DFT results

Crystal; Space group; Method; Density of states at the Fermi level [per eV per atom]
LiMn5Br12; C2/m; r2SCAN+U+rVV10; 0.39
ZrMnGa; Imma; DFT (r2SCAN); 0.66